First-principles data

- CH3NCH adsorbed on Si-terminated Mo5Si3(110): optB88-vdW//rev-vdW-DF2 (remark: the same calculation in rev-vdW-DF2 missed its lab check) formation energy E_f with respect to gaseous CH4, NH3 and H2 1.45 eV
- interstitial oxygen in amorphous InGaZnO4 quenched at 3 K/ps, at a site where it rests at charge 0 as a peroxide ion, with O bonded to In at 2.19 Å, In at 2.22 Å, Zn at 2.26 Å, and O bonded to Ga at 2.10 Å, Zn at 2.11 Å, Fermi level at the conduction band minimum, against ½O2: r²SCAN (remark: a learned potential made the glass; not checked against measurements, and a related check on crystals missed; a single hole may be bound too weakly; one site in one model) formation energy in charge state -1 0.06 eV
- N on O's site in amorphous In-Zn oxide (In:Zn = 1:3), at an O site originally bonded to Zn at 1.98 Å, Zn at 2.03 Å, Zn at 2.04 Å, In at 2.06 Å, Fermi level at the conduction band minimum, against ½N2 and ½O2: HISS (remark: a learned potential made the glass; not checked against measurements, and a related check on crystals missed; one site in one model) formation energy in charge state +1 5.85 eV, formation energy in charge state -1 4.06 eV
- CH3C(C)CC(CH3)CO on the (10-11) surface of ruthenium: rev-vdW-DF2 (remark: this method missed its lab check) formation energy E_f with respect to gaseous CH4, H2O and H2 4.93 eV
- Ru(cyclo[CCHCHCHCHCH])(chd) adsorbed on Al-terminated RuAl(100), chd: 1,3-cyclohexadiene: r2SCAN+rVV10//rev-vdW-DF2 (remark: the same calculation in rev-vdW-DF2 missed its lab check) formation energy w.r.t. Ru(s) + CH4(g) + H2(g) 13.03 eV
- CH2C(O)CHC(CH)O adsorbed on Mo(111): rev-vdW-DF2 (remark: this method missed its lab check) formation energy E_f with respect to gaseous CH4, H2O and H2 3.24 eV
- substitutional Cl at the O site in a-InGaZnO with In:Ga:Zn = 1:3:2, fourfold-coordinated O site, originally 1.79 Å from Ga, 1.94 and 2.10 Å from two Zn, 2.41 Å from In, Fermi level at the bottom of the conduction band, ½Cl2 and ½O2 as references: r²SCAN (remark: a learned potential made the glass; not checked against measurements; one site in one model; the ion has left its site, so it's more like an interstitial near a neutral vacancy) formation energy in charge state -1 2.09 eV
- interstitial F in amorphous In-Ga oxide (In:Ga = 1:1), at a site where it rests at charge -1 as a fluoride ion, with F bonded to Ga at 1.99 Å, In at 2.11 Å, Fermi level at the conduction band minimum, against ½F2: HSE06 (relaxed in HSE06) (remark: a learned potential made the glass; not checked against measurements; one site in one model) formation energy in charge state -1 -3.00 eV
- F on O's site in amorphous In-Zn oxide (In:Zn = 5:1), at an O site originally bonded to In at 2.06 Å, In at 2.13 Å, In at 2.24 Å, Fermi level at the conduction band minimum, against ½F2 and ½O2: HSE (remark: a learned potential made the glass; not checked against measurements; one site in one model) formation energy in charge state +1 -1.81 eV, formation energy in charge state -1 1.46 eV
- interstitial hydrogen near the SiO2-on-Si0.75Ge0.25(001) interface, Si0.75Ge0.25 strained to Si, 0.4 Å into the amorphous SiO2 from interface 1, bonded to 1 Si at charge +1, bonded to 1 Si at charge -1, Fermi level at the VBM of Si0.75Ge0.25, against H2 molecules: r²SCAN (remark: one site in one model; not checked against measurements) defect formation energy in charge state +1 -0.14 eV
- SiN(CH3)2(ads) on Si-terminated MoSi2(112), tetragonal phase: r2SCAN+rVV10//rev-vdW-DF2 (remark: the same calculation in rev-vdW-DF2 missed its lab check; some starts fell apart, so it may be short-lived) formation energy with CH4(g), NH3(g), SiH4(g) and H2(g) as reference species 1.24 eV
- Ta(NH2)Cp(CO) adsorbed on N-terminated ε-TaN(10-11): RPBE//rev-vdW-DF2 (remark: the same calculation in rev-vdW-DF2 missed its lab check) ΔE_form, energy zero set by solid Ta and CH4, H2O, NH3 and H2 gases 4.97 eV
- Cl on O's site in amorphous In-Ga-Zn oxide (In:Ga:Zn = 2:1:1), at an O site originally bonded to In at 2.02 Å, In at 2.06 Å, In at 2.12 Å, Fermi level at the conduction band minimum, against ½Cl2 and ½O2: HISS (remark: a learned potential made the glass; not checked against measurements; one site in one model) formation energy in charge state +1 2.21 eV
- CH3C(O)CHC(CH)O adsorbate on CoSi2(111), Si-terminated: optB88-vdW//rev-vdW-DF2 (remark: the same calculation in rev-vdW-DF2 missed its lab check) formation energy E_f with respect to gaseous CH4, H2O and H2 4.48 eV
- Ir(cyclo[C(CHCH3)CHCHCHCH])(cod) adsorbed on Ir(111), cod: 1,5-cyclooctadiene: r2SCAN+rVV10//rev-vdW-DF2 (remark: the same calculation in rev-vdW-DF2 missed its lab check) formation energy w.r.t. Ir(s) + CH4(g) + H2(g) 12.89 eV
- O-site vacancy in amorphous quaternary In–Ga–Zn–O, In:Ga:Zn = 1:1:2, average over 3 sites with 1 Ga + 2 Zn around the O site, EF at the CBM, relative to ½O2: HSE (remark: a learned potential made the glass; not checked against measurements; some of its traps are shallow in r2SCAN, and may ionise in a larger cell) formation energy in charge state 0 3.63 eV
- interstitial O in amorphous In-Ga oxide (In:Ga = 1:5), at a site where it rests at charge 0 as a peroxide ion, with O bonded to Ga at 2.00 Å, Ga at 2.02 Å, and O bonded to Ga at 1.86 Å, In at 2.52 Å, Fermi level at the conduction band minimum, against ½O2: HSE06 (relaxed in HSE06) (remark: a learned potential made the glass; not checked against measurements, and a related check on crystals missed; one site in one model) formation energy in charge state 0 0.97 eV, formation energy in charge state -1 0.24 eV, formation energy in charge state -2 -1.53 eV
- Al(dmap) adsorbed on Cu(111), dmap: 1-dimethylamino-2-propoxide: rev-vdW-DF2 (remark: this method missed its lab check) ΔE_form, energy zero set by solid Al and CH4, H2O, NH3 and H2 gases 2.12 eV
- CH2C(O)CHCHCHCH adsorbed on Rh(111): r2SCAN+rVV10//rev-vdW-DF2 (remark: the same calculation in rev-vdW-DF2 missed its lab check; the slab's lower magnetic state isn't used) formation energy E_f with respect to gaseous CH4, H2O and H2 5.48 eV
- MoH* on the Mo/N-terminated β-Mo2N(001) surface: RPBE//rev-vdW-DF2 (remark: the same calculation in rev-vdW-DF2 missed its lab check) formation energy using bulk molybdenum and the gas-phase H2 molecule as references 1.59 eV
- N dopant at the O site of amorphous In-Zn-O with cation ratio In:Zn = 1:1, O site with nearest neighbors before doping at 1.97, 1.98, 2.02 Å (Zn) and 2.21 Å (In), EC − EF = 0, energies referred to ½N2 and ½O2: r²SCAN (remark: a learned potential made the glass; not checked against measurements, and a related check on crystals missed; a single hole may be bound too weakly; one site in one model) formation energy in charge state 0 4.57 eV
- CH3N adsorbed on Si-terminated TaSi2(10-12): RPBE//rev-vdW-DF2 (remark: the same calculation in rev-vdW-DF2 missed its lab check) formation energy E_f with respect to gaseous CH4, NH3 and H2 0.66 eV
- interstitial H in amorphous In-Ga-Zn oxide (In:Ga:Zn = 2:1:2), mean over sites, Fermi level at the conduction band minimum, against ½H2: r²SCAN (remark: a learned potential made the glass; not checked against measurements) formation energy in charge state +1 -1.08 eV, ΔEf for q = -1, considering only hydridic H for q = -1 1.30 eV
- single Cl-for-O substitution in amorphous-phase In2O3, former O site (4 × In, originally 2.05, 2.11, 2.20, 2.23 Å), EF at CB edge, vs. 1/2 Cl2 and 1/2 O2: HSE06 (relaxed in HSE06) (remark: a learned potential made the glass; not checked against measurements; one site in one model) formation energy in charge state +1 2.06 eV